Calculated properties

When Ag2In2Si in Cm is calculated with DFT-PBEsol, the average distance from the Si site to its 12 nearest neighbors is 3.026 Å.